Simulation summary

- Br4 O1 Rb1 W1 (C2/m): r2SCAN+U+rVV10 formation energy -1.32 eV atom⁻¹